First-principles data

Calculations on a Ga atom (neighbours O at 1.83, 1.84 and 1.84 Å; H at 1.71 Å; nearest metal Ga at 3.06 Å; 1.71 Å from the defect) at an O vacancy holding two H (charge +2; as one H on metal and a hydroxyl; the missing O was bonded to 2 Ga and 1 Zn; nearest metals Ga at 1.8 Å, Ga at 1.9 Å, Zn at 2.5 Å, Zn at 3.9 Å and Ga at 3.9 Å) in InGaZnO4 in the amorphous state with r²SCAN (remark: such values missed their lab check; a learned potential made the glass) yield a quadrupole coupling C_Q of ⁷¹Ga of -17.0 MHz and a field-gradient asymmetry η of 0.75.